{"formula": "ordered WS1.75Te0.25", "sg": "Cm", "xc": "PET-MAD-S 1.6+D3(BJ) (machine-learned potential)", "remark": "without LO-TO splitting", "top zone-centre optical mode [1/cm]": 411}